PET-OMat-S (machine-learned potential) gives CuAgIn2Sb2S8 (space group Imm2) a bulk modulus K of 62 GPa.
DFT (PBEsol) predicts that Al4Mo3Nb (space group I4mm) has a bulk modulus K of 167 GPa.
MACE-MPA-0 (machine-learned potential) predicts that Fe3Co3Pt2 (space group Fmmm) has a bulk modulus K of 194 GPa.
MACE-MPA-0 (machine-learned potential) gives ScHfIr2 (space group Immm) (remark: doubtful: it relaxed to a cell whose proportions differ from the given one's by over 8%) a bulk modulus K of 171 GPa.